First-principles data

r2SCAN+rVV10 run on AgK3Te5 in P2/m finished: formation enthalpy = -0.64 eV/atom
HSE run on Au2P7 in C2/m finished: computed electronic band gap = 0.63 eV
r²SCAN run on VReFe2 in F-43m finished: density ρ = 11.33 g/cm3, energy relative to competing phases = 215 meV/atom, cohesive energy = 5.39 eV/atom, D(EF) = 0.95 per eV per atom
r²SCAN run on CaCuFe2O5 in Cmcm finished: mean atomic volume = 10.5 Å3/atom